Relaxed structures from a DFT study of amorphous Ru45Mo30N25; melt-quenched

They can include metastable forms, forms that only their symmetry keeps from distorting, and reference structures, such as a clean host or a free molecule. Many lattices were held, and may come from another functional. Learned potentials proposed many of the starting structures, and made any amorphous part.

A cell of the glass (42 Mo, 35 N and 63 Ru atoms), relaxed in PBEsol with its volume free:
140
Lattice="12.0565 0 0 0 12.0565 0 0 0 12.0565" pbc="T T T"
Ru 6.635 7.449 0.046
Mo 11.79 3.812 0.125
Mo 4.573 9.356 0.169
N 2.594 9.926 0.225
Mo 7.391 10.153 0.208
Mo 8.907 4.22 0.308
Ru 3.616 6.804 0.291
Ru 3.023 4.122 0.544
Ru 7.516 0.585 0.561
N 11.212 9.862 0.568
Mo 9.513 8.571 0.661
N 6.968 3.714 0.759
Ru 1.181 5.969 0.83
Ru 9.815 11.258 0.82
Ru 4.7 11.976 0.997
Mo 5.605 5.151 1.071
Ru 10.664 6.107 1.094
N 10.102 2.906 1.173
Ru 11.967 8.204 1.421
Mo 1.945 11.481 1.463
Ru 0.202 1.344 1.621
Ru 2.852 1.73 1.575
Mo 5.495 2.409 1.603
Mo 2.49 8.58 1.891
Ru 8.28 6.123 2.147
N 7.365 1.685 2.224
N 4.281 4.128 2.152
Ru 5.123 7.709 2.24
Mo 9.429 1.33 2.348
Ru 7.531 8.582 2.341
Ru 1.084 3.681 2.527
Ru 6.574 10.967 2.496
Mo 2.98 5.717 2.696
N 1.033 10.278 2.742
Ru 7.561 3.66 2.776
Mo 10.412 4.231 2.821
N 6.575 5.443 2.838
Ru 4.217 10.186 2.8
Ru 9.978 7.779 3.096
Mo 11.429 11.432 3.222
Ru 0.232 6.235 3.307
Ru 9.141 10.405 3.302
Ru 4.275 0.548 3.454
N 1.96 7.401 3.547
Mo 3.809 3.094 3.81
N 4.443 6.932 3.853
Mo 0.413 8.785 3.92
N 7.766 11.759 3.949
Ru 11.466 2.007 4.035
Mo 6.812 1.518 4.12
Ru 1.871 1.586 4.12
Ru 2.15 11.124 4.239
Ru 5.924 9.064 4.36
Mo 6.568 6.623 4.452
Ru 9.144 5.809 4.686
Mo 3.217 8.571 4.724
Ru 9.226 3.108 4.798
N 7.276 3.329 4.769
N 4.946 1.739 4.918
Ru 1.861 4.626 4.868
Ru 8.437 8.427 5.049
Ru 9.475 0.338 5.069
Ru 11.482 4.482 5.094
Mo 4.059 5.936 5.45
Ru 10.932 7.379 5.52
Ru 10.598 9.989 5.503
Mo 4.608 10.832 5.508
N 3.592 4.011 5.574
Ru 7.404 10.756 5.615
Ru 0.164 0.148 5.663
Ru 1.368 6.922 5.766
N 5.892 5.481 5.982
Ru 0.828 2.674 6.201
Ru 1.042 9.712 6.345
Ru 5.594 0.718 6.522
Mo 7.391 4.358 6.46
Mo 3.598 2.328 6.591
N 3.196 9.79 6.554
Ru 10.538 2.008 6.812
Ru 9.866 4.465 6.947
Ru 6.5 8.434 6.853
Ru 2.506 11.722 6.904
Mo 3.844 7.872 7.145
Mo 8.048 0.74 7.225
N 7.172 2.532 7.245
Mo 8.628 6.894 7.182
Ru 11.785 6.005 7.64
Ru 8.703 9.633 7.604
Mo 10.588 11.527 7.555
N 1.243 3.877 7.821
Mo 2.529 5.46 7.821
Ru 11.135 8.81 7.784
N 2.44 1.386 7.965
N 4.05 3.835 7.991
Ru 5.228 5.532 7.954
Ru 6.467 10.911 8.138
Ru 0.48 1.006 8.222
N 6.87 6.807 8.178
N 10.24 7.032 8.321
Ru 1.678 8.072 8.328
Mo 5.659 2.747 8.553
N 5.137 8.71 8.553
Ru 8.375 3.021 8.738
Mo 3.707 10.127 8.746
Ru 4.114 0.646 8.76
Mo 11.611 3.48 8.8
N 1.187 6.328 9.037
Mo 0.774 10.471 9.017
Ru 10.156 1.314 9.32
Mo 2.572 3.056 9.263
Ru 9.615 5.286 9.32
N 8.02 10.425 9.363
Mo 6.998 8.603 9.538
Mo 4.351 7.24 9.829
Ru 9.976 10.646 9.834
Mo 6.946 5.736 9.875
N 1.047 0.157 10.034
Mo 7.855 0.403 9.995
N 5.827 1.28 10.039
Ru 9.67 7.939 9.951
N 8.179 4.237 10.387
Ru 4.702 4.392 10.411
Ru 2.301 5.526 10.518
Ru 5.345 11.477 10.544
N 11.407 2.445 10.57
Mo 11.788 6.176 10.554
Mo 2.351 8.58 10.811
Mo 11.662 9.002 10.85
N 6.007 9.702 10.898
Ru 2.699 11.437 10.896
Mo 6.853 2.749 11.031
N 1.622 3.738 11.132
Mo 1.323 1.714 11.262
Mo 4.164 1.82 11.267
N 5.393 6.099 11.254
N 8.196 8.317 11.266
N 10.371 5.16 11.39
Ru 12.022 11.555 11.603
N 0.815 7.553 11.7
Ru 10.056 1.44 11.837

A cell of the glass (42 Mo, 35 N and 63 Ru atoms), relaxed in PBEsol with its volume free:
140
Lattice="12.121 0 0 0 12.121 0 0 0 12.121" pbc="T T T"
Ru 0.969 2.363 0.12
Ru 8.323 3.971 0.089
Mo 5.067 8.387 0.061
Ru 7.736 1.286 0.27
Ru 10.396 1.692 0.393
Ru 2.466 8.721 0.385
Ru 4.188 10.895 0.387
Ru 3.678 6.371 0.533
N 2.865 2.784 0.554
N 0.842 4.279 0.822
Ru 8.445 6.801 0.774
Ru 11.923 8.672 0.816
Mo 6.838 11.165 0.949
Mo 11.008 4.48 1.065
Ru 5.247 1.199 1.195
Ru 1.188 6.385 1.244
Mo 11.66 11.307 1.26
N 9.538 3.157 1.529
Ru 4.095 3.923 1.488
Mo 9.331 9.347 1.527
Ru 6.96 8.59 1.775
Ru 6.091 6.142 1.894
Ru 6.467 3.377 1.972
Ru 2.179 10.836 1.983
Mo 2.626 1.516 2.112
Ru 9.267 12.038 2.083
Ru 10.53 6.833 2.174
Ru 4.142 9.051 2.333
N 0.96 0.329 2.432
N 0.347 9.811 2.463
Mo 8.584 4.76 2.639
Ru 1.574 4.124 2.677
Mo 1.676 8.322 2.867
Ru 7.153 1.126 2.95
N 5.219 4.699 2.996
Mo 4.627 11.615 3.013
Ru 11.973 1.983 3.054
Mo 3.621 5.993 3.174
N 10.198 8.69 3.317
Ru 7.105 10.685 3.37
N 10.491 0.543 3.523
Mo 9.433 2.417 3.486
Ru 11.214 4.584 3.67
Ru 8.124 6.973 3.701
Ru 10.952 10.586 3.675
Ru 4.749 1.966 3.752
N 7.091 8.73 3.759
N 3.465 7.893 3.903
N 2.995 11.516 4.161
N 2.709 4.559 4.321
Mo 1.125 0.031 4.419
N 0.527 7.649 4.408
Mo 5.436 7.897 4.406
Mo 6.303 5.377 4.529
Ru 7.206 3.055 4.551
Mo 1.074 5.77 4.575
Ru 8.879 12.058 4.62
Mo 10.684 7.191 4.712
Mo 8.857 9.323 4.701
Mo 1.905 2.536 4.785
Ru 3.215 9.679 4.83
Ru 6.352 0.256 5.241
Ru 9.02 4.92 5.263
N 11.972 10.986 5.368
N 3.866 2.441 5.456
Ru 11.109 2.757 5.62
Ru 3.59 0.438 5.748
Mo 0.519 9.144 5.696
N 0.491 1.431 5.826
Mo 5.496 10.242 5.859
N 5.149 4.921 6.109
N 6.259 8.346 6.276
Ru 8.222 1.708 6.4
Mo 3.303 4.31 6.36
N 9.979 6.363 6.374
Mo 8.004 7.262 6.384
N 2.303 8.817 6.367
N 9.56 0.278 6.542
Mo 11.471 4.977 6.525
N 1.411 5.279 6.478
Ru 5.496 2.198 6.564
N 8.856 9.297 6.689
Mo 10.557 10.574 6.691
Mo 6.988 4.443 6.953
Ru 5.473 6.638 6.989
Mo 7.977 11.15 7.131
Ru 1.72 1.563 7.426
Ru 11.136 1.004 7.541
Mo 3.293 10.072 7.475
N 2.064 11.72 7.502
N 11.877 9.266 7.556
Mo 5.398 11.966 7.942
Ru 9.362 3.056 7.979
N 2.79 3.159 7.958
Ru 9.202 5.588 8.035
Ru 6.171 9.213 8.127
N 5.96 3.22 8.224
Mo 1.696 5.064 8.433
Mo 0.46 11.018 8.425
Ru 11.894 3.29 8.521
Ru 8.746 8.671 8.628
Ru 6.986 1.663 8.826
N 0.909 6.829 8.785
N 3.507 8.783 8.928
Mo 4.285 2.235 8.987
Mo 7.062 6.696 9.065
Ru 5.125 4.79 9.179
Ru 11.314 5.832 9.192
Ru 9.997 11.495 9.2
Mo 3.004 12.058 9.297
Mo 11.91 8.38 9.364
N 3.29 5.612 9.639
N 10.231 9.542 9.557
Ru 7.483 11.085 9.568
Ru 7.683 4.089 9.684
Ru 1.862 2.588 9.775
Mo 4.41 7.293 9.767
Ru 2.075 9.612 10.022
Ru 4.65 10.112 9.964
Ru 11.697 1.098 10.173
Ru 9.016 1.512 10.223
Mo 10.275 3.651 10.444
Ru 9.042 5.986 10.631
Mo 1.725 6.766 10.747
Mo 5.733 0.386 10.798
N 6.176 7.341 10.767
Ru 11.687 10.533 10.86
Ru 0.56 4.494 10.961
Mo 7.4 8.958 10.975
Mo 3.483 4.229 11.134
Ru 5.89 2.954 11.213
N 0.829 8.583 11.226
Ru 9.849 8.569 11.22
N 6.088 10.526 11.291
Ru 3.464 1.357 11.503
Mo 6.268 5.527 11.614
Ru 11.263 6.56 11.74
Mo 1.78 11.637 11.69
Ru 9.261 11.298 11.774
N 0.033 0.666 12.073

A cell of the glass (42 Mo, 35 N and 63 Ru atoms), relaxed in PBEsol with its volume free:
140
Lattice="12.0765 0 0 0 12.0765 0 0 0 12.0765" pbc="T T T"
Mo 12.009 2.81 0.071
Mo 1.466 7.436 0.135
Ru 2.424 10.132 0.139
Mo 7.681 10.227 0.103
Ru 8.732 7.802 0.163
N 5.752 9.506 0.22
Ru 6.517 6.452 0.358
Mo 2.05 0.81 0.645
Ru 3.73 6.267 0.9
Ru 10.288 9.74 0.851
Ru 8.877 5.271 1.007
Mo 4.656 10.994 1.013
Mo 4.819 2.554 1.135
N 11.978 6.562 1.174
Ru 9.043 0.044 1.394
Mo 11.521 0.121 1.378
Ru 9.744 2.841 1.399
Mo 2.093 3.991 1.362
N 1.233 11.166 1.383
N 4.238 4.485 1.534
N 5.5 0.653 1.601
N 2.955 2.167 1.68
Ru 0.583 9.322 1.85
Ru 7.243 1.993 1.891
Ru 6.353 4.488 1.938
Ru 11.507 4.787 1.888
Mo 5.943 8.467 1.896
Ru 3.206 8.519 2.047
Ru 10.758 7.584 2.335
N 6.17 6.491 2.423
Ru 0.025 2.293 2.596
Ru 1.431 6.626 2.598
Mo 6.83 11.22 2.641
Mo 8.531 9.19 2.698
Ru 8.105 6.787 2.849
Mo 2.359 10.934 3.037
N 8.132 0.67 3.079
Ru 10.681 10.305 3.251
Mo 8.315 3.892 3.433
Ru 3.881 4.064 3.432
Ru 2.338 1.673 3.472
Ru 4.768 0.351 3.638
N 6.601 9.432 3.566
Ru 4.586 6.696 3.652
Mo 9.947 1.287 3.771
N 2.772 5.841 3.891
N 2.63 9.053 3.897
Ru 0.264 0.057 4.024
Mo 1.348 4.263 3.963
Ru 5.95 2.925 4.111
Ru 10.697 3.768 4.081
Mo 4.59 9.67 4.079
N 7.835 5.62 4.37
Ru 11.753 6.445 4.447
Mo 0.498 9.187 4.639
Ru 9.775 8.259 4.834
N 3.599 11.33 4.791
Mo 7.132 0.755 4.915
Ru 8.713 10.907 4.924
N 10.538 11.698 4.955
N 5.912 7.042 5.112
Ru 2.212 7.442 5.053
N 5.054 1.566 5.344
Ru 0.415 2.248 5.383
Mo 7.118 8.662 5.384
N 11.182 4.961 5.548
Mo 6.276 5.071 5.468
Ru 3.368 2.616 5.722
Mo 9.273 5.713 5.715
Ru 8.319 2.958 5.771
Ru 3.483 5.202 5.752
Mo 2.071 11.984 5.827
N 5.417 9.764 6.011
N 11.048 9.101 6.182
Ru 5.008 11.769 6.246
Mo 4.547 7.898 6.36
Ru 11.729 10.994 6.447
Mo 10.078 1.007 6.486
Ru 0.927 4.866 6.546
N 8.788 7.528 6.59
N 1.909 1.73 6.677
Ru 0.133 7.379 6.756
Mo 5.906 2.567 6.89
Ru 10.645 3.589 6.852
Ru 1.754 9.402 7.115
Mo 9.015 9.569 7.083
Ru 7.681 12.052 7.228
Ru 2.516 6.762 7.644
Ru 5.035 5.63 7.677
N 2.167 11.309 7.728
Mo 6.175 9.94 7.848
Mo 8.155 4.547 7.892
Mo 7.145 7.145 7.91
Mo 0.687 2.551 8.037
Ru 3.318 1.332 8.138
N 10.769 2.018 8.103
Ru 2.996 4.052 8.197
N 6.951 1.688 8.348
N 4.582 2.901 8.349
Ru 11.386 9.193 8.286
Mo 9.872 6.95 8.388
Ru 3.782 10.601 8.584
Ru 10.044 11.453 8.56
Ru 8.817 1.911 8.733
N 7.741 8.997 8.67
Ru 5.659 0.329 8.882
N 6.674 5.396 8.938
Ru 4.516 7.956 8.923
Mo 11.747 4.92 8.97
N 9.704 4.949 9.095
Mo 0.751 11.248 9.068
Ru 0.483 7.195 9.322
Ru 2.351 8.951 9.948
Mo 11.041 1.414 10.039
Mo 9.263 9.309 9.997
Ru 7.871 11.656 9.98
N 3.644 4.611 10.059
Ru 1.516 1.477 10.239
Mo 4.046 2.588 10.239
Ru 2.833 6.47 10.282
Ru 6.776 8.21 10.302
Mo 5.333 5.853 10.425
Mo 8.213 5.915 10.372
Mo 1.688 4.076 10.52
N 9.731 7.352 10.51
Ru 5.569 10.568 10.569
Ru 3.63 0.101 10.754
Ru 9.795 3.704 10.757
N 1.108 10.362 10.761
N 11.74 4.48 10.968
Mo 11.766 9.054 10.967
Ru 10.205 11.392 11.112
N 5.614 2.958 11.335
Ru 8.664 1.484 11.422
Ru 11.029 6.242 11.54
Ru 4.415 8.253 11.513
Mo 6.132 0.916 11.628
N 0.201 0.84 11.692
Mo 7.383 3.643 11.859
N 2.102 5.494 11.971
